First-principles data

A nanosheet of PbClI (space group P3m1) (3 ML) was studied in r2SCAN+rVV10, where its average nearest-neighbor distance ⟨d_NN⟩ equals 3.024 Å, its thickness between the outermost atoms equals 16.04 Å and its mean interlayer spacing ⟨d⟩ equals 6.348 Å. The (110) surface of SrCa5Mg4 (space group P4/mmm) (11.1 Å film) was studied in r2SCAN, where its average nearest-neighbor distance ⟨d_NN⟩ equals 3.416 Å, its film thickness (nucleus to nucleus) equals 8.966 Å and its min. internuclear distance equals 3.323 Å. Within r2SCAN, the La₃Cu(1 0 0) surface (space group Imm2) (7.2 Å thick) is found to have an average nearest-neighbor distance ⟨d_NN⟩ of 2.964 Å, a film thickness (nucleus to nucleus) of 5.673 Å and a min. internuclear distance of 2.884 Å. A thin (010)-oriented layer of Ga₃Al₂NP₄ (roughly 8 angstroms thick, using the ordered phase's crystallographic axes, outermost phosphorus atoms replaced by arsenic) was studied in PBEsol, where its average nearest-neighbor distance ⟨d_NN⟩ equals 2.168 Å, its thickness between the outermost atoms equals 6.614 Å and its distance from a substituted site to the nearest host atom in the film equals 2.388 Å. Within r2SCAN, the PbSO₃(0 1 0) surface (space group P2₁/m) (10.6 Å thick) is found to have an average nearest-neighbor distance ⟨d_NN⟩ of 1.717 Å, a film thickness (nucleus to nucleus) of 10.30 Å and a min. internuclear distance of 1.489 Å. The (001) surface of Fe2IrRh6 (space group C2/m) (12.9 Å film) was studied in PBEsol, where its average nearest-neighbor distance ⟨d_NN⟩ equals 2.603 Å, its film thickness (nucleus to nucleus) equals 10.75 Å and its min. internuclear distance equals 2.572 Å. Within r2SCAN, the SrLa₄Pt₄(1 0 0) surface (space group I4/m) (4.8 Å thick) is found to have an average nearest-neighbor distance ⟨d_NN⟩ of 2.837 Å, a film thickness (nucleus to nucleus) of 3.882 Å and a min. internuclear distance of 2.816 Å. Within HSE06, the (010) surface of Rb2Na3Br5 (space group C2/m) (6.7 Å film) is found to have an average nearest-neighbor distance ⟨d_NN⟩ of 2.919 Å, a film thickness (nucleus to nucleus) of 4.855 Å and a min. internuclear distance of 2.707 Å.